DFT results

Task: estimate the PBEsol result for NaLiSrSiO4 [I-4, No. 82] (-3% (001) biaxial strain, out-of-plane dimension fixed).
Answer: static dielectric constant 8.6

Task: estimate the PBEsol result for CaNiF6 [R-3, No. 148] (+1.5% uniaxial strain parallel to [1-100]).
Answer: static dielectric constant 6.1

Task: estimate the r2SCAN result for ScHfTaO6 [P4_2nm, No. 102] (+4.5% uniaxial strain parallel to [100]).
Answer: static dielectric constant 32.7

Q: What does r2SCAN give for ordered MgS0.2Se0.8 [I4/mmm, No. 139] (+1.5% (001) biaxial strain, out-of-plane dimension fixed)?
A: The static dielectric constant is 23.9.

Q: What does PBEsol give for NaAlSeS [C2, No. 5]?
A: The static dielectric constant is 9.5.

Task: estimate the r2SCAN result for LN-type ZnSnO3 ((11-20) in-plane biaxial strain of +3%).
Answer: static dielectric constant 18.0

Q: What does LDA give for rock-salt MgSe [Fm-3m, No. 225] (+3.6% uniaxial strain parallel to [001])?
A: The static dielectric constant is 21.7.

Q: What does r2SCAN give for Sr2ZrTiO6 [Pm, No. 6]?
A: The static dielectric constant is 9.0.

Task: estimate the PBEsol result for SrNiSeO6 [P312, No. 149] (2 GPa) (remark: doubtful).
Answer: static dielectric constant 10.9

Q: What does PBEsol give for ScGa2AlN4 [Pmm2, No. 25]?
A: The static dielectric constant is 11.0.

Task: estimate the r2SCAN result for BeCdSe2 [Cm] (-2.25% biaxial strain in the (010) plane).
Answer: static dielectric constant 9.3

Q: What does PBEsol give for MgCdSSe [P3m1, No. 156] ((0001) in-plane biaxial strain of +2%) (remark: doubtful)?
A: The static dielectric constant is 8.8.

Q: What does r2SCAN+D3(BJ)-ATM give for Au3NbSe3Te [R3m, No. 160]?
A: The static dielectric constant is 9.1.

Task: estimate the PBEsol result for HfZrO4 [Pc] (-1% biaxial strain in the (001) plane).
Answer: static dielectric constant 23.2
In experiments on Hf0.5Zr0.5O2 (alloy, Pca21), the static permittivity is 33.66 (at 100 kHz, 12 nm ALD ferroelectric film between TiN electrodes, annealed at 500 °C, from butterfly-shaped voltage sweep, capacitance-voltage).

Q: What does PBEsol give for SnSi5C6 [C222, No. 21]?
A: The static dielectric constant is 11.2.

Q: What does PBEsol give for CsRbLi2Te2 [P4mm] (on the lattice of CsRbLi2Se2)?
A: The static dielectric constant is 7.4.